## polar Pca2_1 ZrO2(111) slab between the (0001) faces of two ruthenium electrodes shorted together, 6 cation planes thick, hcp Ru strained to fit the film, abrupt single-domain model, polarization counted from cubic fluorite, with 1/2 O removed for each outermost cation at its top interface
PBEsol on r2SCAN+rVV10 geometries results
remark: not checked against measurements; such voltages were far off in lab checks, mostly with the wrong sign
built-in bias Vbi (TE minus BE electron barrier, D = 0): -0.22 V

## outward diffusion of H at the Mo(111) surface, the most weakly bound atom of an adsorbed layer of 15.5 H atoms/nm² (8 per cell), with the others left on the surface, from its most stable site up to 2.15 Å deep to that on the surface
rev-vdW-DF2 results
remark: not checked against measurements; a lower route may have been missed; rough, as the saddle is mainly a motion of other atoms
ZPE correction to the activation energy: -0.01 eV
pre-exp. factor (300 °C): 9.9e+12 s⁻¹

## ferroelectric orthorhombic HfO2, hafnium-site aluminum paired with oxygen-site nitrogen, charge +3, spin 1/2, on the O site with 3 Hf at a mean 2.10 Å, about C1 symmetry, nucleus: Hf with 7 O at 2.06 to 2.29 Å, 3.08 Å from the atom with the most spin
DD-PBE0 on HSE06 geometries results
remark: the electron may be partly the host's own
site spin magnetisation (Voronoi-cell integration): 0.010 electrons

## a-In-Ga-O (cation ratio In:Ga = 3:1), Ga atom (bonded to 4 O; 3.91 Å from the defect) at an O vacancy with one H 2.6 Å away (charge -1; as H on metal; the missing O was bonded to 3 In; the metals nearest to the vacant site are In at 1.6 Å, In at 2.2 Å, In at 2.5 Å, In at 2.8 Å and Ga at 3.0 Å)
HSE06 on r2SCAN geometries results
remark: such values missed their lab check; a learned potential made the glass; it may ionize in a larger cell; metals trap two of the electrons, and in HSE06 such forms are almost never as stable as charge +1
⁷¹Ga quadrupolar coupling constant C_Q: 10.8 MHz

## Zn substituting for Mo in amorphous MoN, arithmetic mean over sites
r²SCAN results
remark: a learned potential made the glass
atoms-in-molecules (AIM) charge on Zn: 0.84 e
VB(Zn): 10.2 Å3
Zn magnetic moment: 0 μ_B
NN distance around Zn: 2.02 Å

## TiAl3 in I4/mmm, random distribution of interstitial carbon, D0₂₂ structure, 6.2 defects per 100 lattice sites
GGA-PBEsol results
root mean square deviation (RMSD) of atomic positions from the lattice sites: 0.07 Å
maximum principal strain across cells, referenced to the volume-matched perfect crystal, with an uncertainty of up to 2 percentage points: 1.5 %
mean number of aluminum neighbours around an interstitial: 4
mean number of titanium neighbours around an interstitial: 2

## a-In-Zn-O (cation ratio In:Zn = 1:1), In atom (bonded to 5 O; 3.61 Å from the defect) at interstitial H (charge -1; as H on metal; nearest metals Zn at 1.6 Å, Zn at 1.6 Å, In at 2.9 Å, In at 2.9 Å and In at 3.2 Å)
HSE06 on r2SCAN geometries results
remark: such values missed their lab check, which had only other elements; a learned potential made the glass; usually not the lowest form at this charge; includes a lasting rearrangement of the glass
QCC C_Q for In-115: 204 MHz

## amorphous In-Ga-Zn-O (In:Ga:Zn = 1:2:1), Zn atom (neighbours O at 1.85, 1.90 and 2.00 Å; nearest metal Zn at 2.82 Å; 2.08 Å from the defect) at an O vacancy (charge +2; the missing O was bonded to 2 Ga and 1 Zn; nearest metals Zn at 2.1 Å, Ga at 2.3 Å, Ga at 2.9 Å, Ga at 3.0 Å and Zn at 3.7 Å)
r²SCAN results
remark: not checked against measurements; a learned potential made the glass; without the cell's charged background, about 0.2 eV higher per unit of positive charge; with the core hole its sign may differ
ΔEB(Zn 1s, initial state) with respect to the pristine-film Zn average: 0.91 eV
initial-state ΔBE(Zn 1s) vs. the same atom without the defect: 1.00 eV

## β-phase Si3N4(0001) at coverages of 6.0 NH2 nm⁻² and 6.0 NH nm⁻², reaction Si-N-H* + AlMe3 → Si-N-AlMe2* + CH4 (next cycle's ligand exchange; following N-H* + SiCl4 → N-SiCl3* + HCl and then N-SiCl3* + NH3 → N-SiCl2(NH2)* + HCl and then N-SiCl2(NH2)* + NH3 → N-SiCl(NH2)2* + HCl and then N-SiCl(NH2)2* + NH3 → N-Si(NH2)3* + HCl; the grafted Si is bonded to one NH of the surface), A_cell = 1.50 nm²
r2SCAN+rVV10 results
calculated E_gap (thin slab, incl. surface states, before reaction): 3.65 eV
calculated thin-slab Eg at the TS including surface states: 3.76 eV
calculated post-reaction bandgap of the thin slab with surface states included and any volatile product desorbed: 3.98 eV

## SiH2I(ads) on Si-terminated t-WSi2(112) with preadsorbed Si (14.5 nm⁻²), slab cell with a surface area of 1.24 nm²
rev-vdW-DF2 results
remark: an adsorbed state may be short-lived; the search may have missed a lower arrangement of the layer
sum of net atomic Bader charges over the adsorbate: -0.07 e
adsorption-induced work function shift Δφ: -0.04 eV
highest harmonic vibrational frequency of the adsorbate: 2138 cm-1

## zinc-blende SiGe, silicon-site cobalt, an ordered alloy, charge -2, spin 3/2, about Td symmetry, nucleus: Si with 4 Ge at 2.40 to 2.41 Å, 5.53 Å from the atom with the most spin, mean of 6 alike
PBEsol on HSE06 geometries results
remark: the isotropic part lacks core polarization
isotropic hyperfine interaction with the ²⁹Si nucleus: -0.89 MHz
axial spin-dipolar term b of the ²⁹Si A-tensor (A∥ = a_iso + 2b): -0.04 MHz

## gaseous SeOCl2, name: dichlorooxoselenium
binary-encounter-Bethe (BEB) theory on G0W0 levels//ωB97X-D3(BJ) results
remark: not checked against measurements
total electron-impact ionization cross section Q_ion(100 eV): 11.4 Å²
total electron-impact ionization cross section Q_ion(200 eV): 8.99 Å²
total electron-impact ionization cross section Q_ion(500 eV): 5.24 Å²
total electron-impact ionization cross section Q_ion(1000 eV): 3.16 Å²

## rutile MgF2 in P42/mnm, fluorine-site bromine, at the chemical-potential limit giving the lowest formation energy, Δμ(Br) = -2.57 eV, Δμ(F) = -5.76 eV (elemental references)
r2SCAN with HSE06 band edges results
remark: an unsure finite-size correction; not checked against measurements
formation energy at the VBM for charge state +4: -2.98 eV
formation energy at the VBM for charge state +3: -2.44 eV
formation energy at the VBM for charge state +2: -1.68 eV

## β-Ga2O3 in C2/m, Be on Ga's site next to Si on Ga's site, charge 0, on the Ga site with 4 O at 1.84 to 1.87 Å
r²SCAN results
remark: such values missed their lab check, which had only other elements
defect-induced change in the 2p binding energy of one gallium atom 2.8 Å from the center of the defect (initial-state model, relative to the perfect crystal): 0.08 eV
defect-induced change in the 2p binding energy of one gallium atom 2.9 Å from the center of the defect (initial-state model, relative to the perfect crystal): 0.14 eV
defect-induced change in the 2p binding energy of one gallium atom 3.5 Å from the center of the defect (initial-state model, relative to the perfect crystal): -0.11 eV
initial-state Ga 2p core-level shift (CLS) in binding energy vs. pristine bulk, mean over 2 atoms 4.1 Å from the defect centre: -0.09 eV
initial-state Ga 2p core-level shift (CLS) in binding energy vs. pristine bulk, mean over 2 atoms 4.2 Å from the defect centre: 0.22 eV
defect-induced change in the 2p binding energy of one gallium atom 4.4 Å from the center of the defect (initial-state model, relative to the perfect crystal): -0.16 eV

## atomic N adsorbed on α-quartz SiO2(0001) with 9.7 F per nm², coverage 0.70 per nm², reacted: NO (with O from the surface, on Si)
rev-vdW-DF2//r2SCAN+rVV10 results
remark: not checked against measurements; other products may be lower
reactive adsorption energy from the gas (negative if exothermic): -1.02 eV

## pristine Si(100) in the p(2×2) asymmetric-dimer structure, one impact of a neutral 25 eV Ar atom, incident at 75° from the normal, on a line that passes 1.56 Å from Si at the top and 1.55 Å from Si 0.7 Å below the top, slab at 0 K, at the moment of the greatest force on the projectile
RPBE on r2SCAN geometries results
remark: not checked against measurements; one trajectory, not a mean
potential energy U, with U = 0 for the slab at rest and the projectile infinitely far away: 3.25 eV

## ZrHfO4 in P-1, hafnium-site palladium, ordered compound, μi set to the pure elements
HSE06 results
remark: a hybrid suits this metal reservoir poorly; not checked against measurements
midgap formation energy: 10.45 eV
stable charge state q at midgap EF: -2 e
formation energy at the VBM for charge state 0: 11.21 eV
formation energy at the VBM for charge state -1: 13.50 eV
formation energy at the VBM for charge state -2: 15.90 eV
formation energy at the VBM for charge state -3: 20.14 eV

## the reaction Co(acac)2* → Co(CH3C(O)CHC(CH2)O)(acac)* + H* on Co/Si-terminated CoSi(100) precovered with 10.2 H per nm², 1.56 nm² cell, acac: acetylacetonate
rev-vdW-DF2 results
dTS(C-H), breaking bond: 1.78 Å
magnitude of the imaginary frequency at the transition state in the rigid-slab approximation: 455 cm-1
total net Bader charge of the adsorbed species in the TS geometry: -0.52 e
ΔE_ZPE‡ for the forward reaction: -0.17 eV

## tin at the coincidence-lattice interface of rhodium (111) with the titanium-terminated (111) face of TiN, Γ = 1/1.00 atoms/nm², 16:13 interface supercell, twisted by 13.9°, TiN lattice strained -0.4% and -0.4%
RPBE results
remark: not checked against measurements; an idealized interface, with no sites tried inside the TiN
min E_seg vs. substitutional solute in bulk Rh (E_seg < 0: segregation favored): -0.22 eV

## otherwise clean GaAs(111)A (2×2), reaction C2H5* → C2H5(g) (desorption of a radical) at a surface Ga atom, one As neighbor left uncapped, A_cell = 1.66 nm²
r2SCAN+rVV10 results
remark: not checked against measurements
desorption energy (E_des): 1.35 eV

## aqueous cleavage of the Si-N bond of SiCl(OH)2-NHSiH3 (a cluster model of nitride with leftover Cl) by OH⁻ with N(CH3)4⁺, reactants plus 3 explicit H2O, preformed etchant complex conc. 1 M, associative mechanism, alt. to lowest path found
r2SCAN-D4/SMD//B3LYP-D4 results
remark: this method missed its lab check; ωB97M-V's Si-N barriers are far below those from measured etch rates
ΔG‡ at 25 °C (maximum rise in G from the reactants or any prior minimum): 65.1 kJ mol⁻¹

## CH3OH* + F* → CH3O* + HF* on Ru(0001) predosed to 11.8 F per nm², slab cell with a surface area of 1.02 nm²
harmonic transition-state theory on r2SCAN+rVV10//rev-vdW-DF2 results
remark: the same calculation in rev-vdW-DF2 missed its lab check on clean surfaces' barriers; only an estimate, as no saddle converged
log10(kf/s⁻¹) at 200 °C, per site at unit coverages: 6.1
log10(kf/s⁻¹) at 300 °C, per site at unit coverages: 7.3
log10(kf/s⁻¹) at 400 °C, per site at unit coverages: 8.1

## wurtzite AlN in P63mc, nitrogen-site carbon paired with aluminum-site lithium, charge 0, spin 1/2, about Cs symmetry, nucleus: Li with 3 N at 1.89 to 2.00 Å, part of the defect, 3.36 Å from the atom with the most spin
HSE06 results
remark: this charge is never the stable one
smallest-magnitude principal value of the ⁷Li hyperfine tensor: -0.40 MHz
intermediate-magnitude principal value of the ⁷Li hyperfine tensor: -0.62 MHz
A(⁷Li) principal value (largest in magnitude): 1.19 MHz

## 4H-SiC in P63mc, carbon-site chlorine paired with a fluorine interstitial defect, at the k site of C, total magnetic moment 0 μ_B for q = +2 and 1 μ_B for q = +1
r²SCAN results
remark: such energies were too low in their lab check
vertical PL energy, conduction band electron captured by the defect at q = +2: 0.47 eV
optical ionization energy (vertical) for electron detrapping from charge +1: 1.45 eV
vertical emission energy for radiative capture of a hole by the defect in charge state +1: 1.16 eV
vertical valence-band-to-defect transition energy, initial charge +2: 2.14 eV

## SiH2I2 adsorbed on Si-terminated Mo3Si(110) precovered with 5.9 I per nm², 1.35 nm² cell
r2SCAN+rVV10//rev-vdW-DF2 results
remark: the same calculation in rev-vdW-DF2 missed its lab check on clean surfaces
surface binding energy of the adsorbate, Eb (negative if bound): -0.43 eV

## pristine (110) surface of rutile TiO2, ordered monolayer of the carboxylic acid C8H8O2 (R-COOH → RCOO* + H*, R = benzyl, H* on a surface anion)
r2SCAN+rVV10 on rev-vdW-DF2 geometries results
remark: not checked against measurements; sensitive to the slab's thickness; a small difference, which magnifies errors
differential reaction energy per molecule from 2.61 to 3.49 molecules/nm² (negative = favorable): -1.5 eV

## baddeleyite (ZrO2), zirconium-site lanthanum paired with oxygen-site nitrogen, charge 0, on the O site with 4 Zr at 2.15 to 2.27 Å, atom: N with 1 O at 1.52 Å, 3 Zr at 2.11 to 2.38 Å and 1 La at 2.48 Å, part of the defect
r²SCAN results
QTAIM atomic charge of N in the ground state: -1.01 e

## rhombohedral YOF in R-3m, Pd on Y's site
G₀W₀@r2SCAN + r2SCAN relaxation energies results
remark: less sure for a partly filled d or f shell; a charge may not be stable; the host's gap may be too narrow; not converged with the cell's size; not checked against measurements
(−/0) acceptor level above the valence band: 1.97 eV

## surface reaction CCHCHCC_ads → CCHCHC_ads + C_ads over Rh(100)
r2SCAN+rVV10//rev-vdW-DF2 results
remark: not checked against measurements
reaction energy at infinite separation of the adsorbed species: -1.31 eV

## bare bixbyite In2O3(111), surface In atom (bonded to 5 O, and to O of the adsorbate; 0.8 Å below the adsorbate-free surface's top heavy atom; one of 2 alike) beside intact adsorbed HCOOH, coverage 0.56 per nm²
r2SCAN+rVV10 results
remark: at best metastable, as a reacted form is lower; a bond of the surface opens
length of the shortest indium–oxygen bond: 2.14 Å
longest In–O bond: 2.28 Å
indium–oxygen bond distance to the adsorbate: 2.19 Å

## tetragonal (P42/nmc) HfO2 with N on 3.12% of the anion sites and compensating vacancies on 1.56% of the O sites, clamped to the polar phase's (001) plane at 0% biaxial strain, in its own lowest orientation, Hf32O61N2 cell
r²SCAN results
remark: the same calculation in r2SCAN+rVV10 missed its lab check; the tetragonal cell is distorted, and is tetragonal only on average
average clamped static dielectric constant: 29.2
static relative permittivity perpendicular to the film plane, strain held fixed, 4-fold axis lying in the plane: 30.2
lowest principal clamped static permittivity ε^S: 20.0
intermediate principal component of the static permittivity tensor (clamped): 30.2
largest principal low-frequency dielectric constant, clamped (fixed strain): 37.2

## reaction Ti(N(CH3)2)2Cl2* → Ti(N(CH3)2)2Cl* + Cl* on Al-terminated γ-TiAl(110) precovered with 5.8 C2H5 per nm², slab cell with a surface area of 1.37 nm²
RPBE//rev-vdW-DF2 results
remark: the surface itself rearranges; the barrier may be too high, as the path starts above the reactants' lowest state; may include the slab's own magnetism; the program warned about an electronic state; the layer rearranges into a higher form than its reference, and a lower one may exist; may include a further rebuilding of the surface; the reactant is unbound in this method, so this means little
activation energy from the adsorbed reactant: 2.36 eV